DFT results

When a Mg_Li center in Cr₃LiO₈ (No. 58) (1 of 4 replaced) is calculated with r²SCAN (remark: not the ground state), the total magnetization of the cell is 13 Bohr magnetons and the largest single-site spin moment (m_max) is 2.331 Bohr magnetons.
We ran LDA on a neutral V_Se center (next to 3 Sn) in SnZrSe₄ (No. 164) (24-atom supercell, referenced to the pure elements) (remark: doubtful: it includes the strain energy of another functional's geometry) and found that its energy of formation is 1.44 eV.
We ran GGA-PBE on a (110) slab of C11b tungsten silicide (9.1 Å thick film) and found that its surface energy per unit area is 2.24 J m-2.
We ran PBE+D3(BJ) on an isolated sheet of NbSSe (No. 160) (thickness of 4 layers) and found that its cleaving energy is 0.62 J m-2.
When Ba₂ZnPBi (No. 46) is calculated with GGA-PBEsol, the formation enthalpy is -0.83 eV atom⁻¹.
When a B_C center (site 3 of 3) in Nb₂Si₃C₅ (No. 44) (dopant: B, 10%) is calculated with r²SCAN, the mean density of states in a window of roughly ±0.4 eV centred on EF is 0.406 states/eV per atom.
We ran GGA-PBEsol on GaZnScO₄ (No. 160) and found that its unit-cell edge length a is 3.285 Å, its lattice parameter c is 26.12 Å, its density ρ is 4.980 g/cm^3, its nearest-neighbor distance averaged over all atoms is 1.991 Å and its average distance from Ga to its 6 nearest neighbors is 2.109 Å.
We ran GLLB-SC on WCd₂ZnN₄ (No. 7) and found that its computed band gap is 2.59 eV.